DFT results

Q: What does HISS give for the complex of a regular Si–Si bond and added Cl close to the Si(001)–SiO2 interface (structural model 2) (1.9 Å into the Si from interface 1) (remark: one site in one model; a lower state of another sort isn't counted; not checked against measurements)?
A: The binding energy (positive if bound) relative to a free Cl atom (charge 0 before and after) is 1.19 eV.

Q: What does PBEsol give for Mg_3 on clean Ti-terminated TiN(111) (unreacted with the surface) (remark: the same calculation in r2SCAN+rVV10 missed its lab check; the slab's magnetism may be an artefact; the heaped form may be barely stable, or a saddle)?
A: The energy of the heaped or upright form less the flat-lying form is 1.61 eV.

Q: What does r²SCAN give for hexagonal SiC (4H, P6₃mc) containing 3.8×10²⁰ P atoms/cm³ in place of 0.781% of the C atoms (periodic array of neutral dopants, site beside 4 Si (quasi-cubic), at the undoped r2SCAN lattice, site symmetry 3m, no spin-orbit coupling) (remark: not checked against measurements; another form is close in energy, and other methods may prefer it; the mass is rough, as the band is strongly mixed)?
A: The band velocity relative to the undoped band's (corrected for the array's band folding, at the Fermi surface) is 1.

Q: What does binary-encounter-Bethe (BEB) theory on Hartree-Fock orbitals with an ωB97M-V threshold give for gaseous GaMe(SMe) (name: (methanethiolato)(methyl)gallium) (remark: not checked against measurements)?
A: The peak total electron-impact ionization cross section is 13.0 Å² and the electron energy at the peak of the ionization cross section is 66 eV.